Computed values

| compound | symmetry | method | heat of formation [eV/atom] | lab value |
|---|---|---|---|---|
| Cs2HgSnS4 | P2/c | r2SCAN+rVV10 | -0.89 | - |
| Nb10ZnAl4 | P2/m, no. 10 | r2SCAN meta-GGA | -0.30 | - |
| NiPt2Si3 | P212121, no. 19 | r2SCAN meta-GGA | -0.61 | - |
| NaSnN | P3m1, no. 156 | r2SCAN+rVV10 | -0.23 | - |
| K6Li4Ba5Mg5H30 | R3m, no. 160 | r2SCAN meta-GGA | -0.46 | - |
| NdAlO3 | Imma, no. 74 | r2SCAN meta-GGA | -3.58 | NdAlO3 (perovskite, R-3c): formation enthalpy = -1794.1 kJ/mol, or -3.7189 eV/atom (298 K) |
| Mg3In2AlP3Se2S | Pmn21 | r2SCAN meta-GGA | -0.95 | - |
| AgMg2GaSe4 | Pmn21, no. 31 | HSE06 hybrid DFT | -1.00 | - |
| AuVO3 | Pnma, no. 62 | r2SCAN meta-GGA | -1.66 | - |
| ZrFe3 | R-3m, no. 166 | r2SCAN meta-GGA | -0.14 | - |
| Co2Pd3 | I4/mmm | r2SCAN meta-GGA | 0.01 | - |
| Ba3H2Si2O6 | R-3m, no. 166 | r2SCAN+rVV10 | -2.70 | - |